{"compound": "BaAu2Zn3", "space_group": "C2/m", "method": "r²SCAN", "net magnetic moment μ [μ_B/atom]": 0.00}
{"compound": "MnRh16Pt7", "space_group": "Cm, monoclinic", "method": "r²SCAN", "net magnetic moment μ [μ_B/atom]": 0.00}
{"compound": "strontium tungsten oxide (SrWO4)", "space_group": "P21/c, monoclinic", "method": "r²SCAN", "net magnetic moment μ [μ_B/atom]": 0.00}
{"compound": "pyrochlore Cd2Ru2O7", "method": "r²SCAN", "net magnetic moment μ [μ_B/atom]": 0.00}
{"compound": "HfMnSb2", "space_group": "P-3m1, trigonal", "method": "r²SCAN", "net magnetic moment μ [μ_B/atom]": 1.07}
{"compound": "PdCu2Zn5", "space_group": "I4/mmm", "method": "r²SCAN", "net magnetic moment μ [μ_B/atom]": 0.00}
{"compound": "lithium trichlorostannate (LiSnCl3)", "space_group": "R-3, rhombohedral", "method": "r²SCAN+rVV10", "net magnetic moment μ [μ_B/atom]": 0.00}
{"compound": "Cd(SH)Br", "space_group": "Pmn21, orthorhombic", "method": "r²SCAN+rVV10", "net magnetic moment μ [μ_B/atom]": 0.00}
{"compound": "CdSnGeAsP", "space_group": "P1, triclinic", "method": "r²SCAN+rVV10", "net magnetic moment μ [μ_B/atom]": 0.00}
{"compound": "BaSn3O4", "space_group": "P21/c, monoclinic", "method": "r²SCAN+rVV10", "net magnetic moment μ [μ_B/atom]": 0.00}
{"compound": "MgSn2O5", "space_group": "Cmcm, orthorhombic", "method": "r²SCAN", "net magnetic moment μ [μ_B/atom]": 0.00}
{"compound": "AgP2", "space_group": "P21/c", "method": "r²SCAN", "net magnetic moment μ [μ_B/atom]": 0.00}
{"compound": "BaMo(AsO4)2", "space_group": "C2/m", "method": "r²SCAN", "net magnetic moment μ [μ_B/atom]": 0.00}
{"compound": "Zr2Co3Si5", "space_group": "Ibam, orthorhombic", "method": "r²SCAN", "remark": "the magnetic order is undecided", "net magnetic moment μ [μ_B/atom]": 0.00}
{"compound": "Ag8MnGa7O16", "space_group": "C2/m, monoclinic", "method": "r²SCAN", "remark": "the magnetic order is undecided", "net magnetic moment μ [μ_B/atom]": 0.12}
{"compound": "Fe2VAl", "space_group": "Fm-3m, cubic", "method": "GGA-PBEsol", "net magnetic moment μ [μ_B/atom]": 0.00}
{"compound": "Ca3Ni2Sn7", "space_group": "Cmmm, orthorhombic", "method": "r²SCAN", "net magnetic moment μ [μ_B/atom]": 0.00}
{"compound": "LaAgCdAs2", "space_group": "P3m1, trigonal", "method": "r²SCAN", "net magnetic moment μ [μ_B/atom]": 0.00}
{"compound": "KFeO2", "space_group": "Immm", "method": "r²SCAN+U", "net magnetic moment μ [μ_B/atom]": 0.00}
{"compound": "YPd2Al3", "space_group": "P6/mmm, hexagonal", "method": "r²SCAN", "net magnetic moment μ [μ_B/atom]": 0.00}
{"compound": "Zr8O2N3", "space_group": "R-3m, rhombohedral", "method": "HSE06", "net magnetic moment μ [μ_B/atom]": 0.00}
{"compound": "BaDyCuTe3", "space_group": "Cmcm, orthorhombic", "method": "r²SCAN+rVV10", "remark": "4f moments left out", "net magnetic moment μ [μ_B/atom]": 0.00}
{"compound": "Mg17InAl11", "space_group": "Cm, monoclinic", "method": "r²SCAN", "net magnetic moment μ [μ_B/atom]": 0.00}
{"compound": "Sr2NiZn", "space_group": "R3m, rhombohedral", "method": "r²SCAN+rVV10", "net magnetic moment μ [μ_B/atom]": 0.00}